DFT results

formula & symmetry & theory & net magnetic moment [μB per atom] \\
\hline
NbICl3 & Imm2 & r2SCAN+rVV10 & 0.00 \\